First-principles data

* FeCoNi in #107: LDA density of states within about 0.2 eV of the Fermi energy 1.192 states/eV per atom, average band velocity magnitude at E$_{F}$ 2.500 10⁵ m/s, spin polarization near the Fermi level -67.93 %, maximum local spin moment 2.530 μB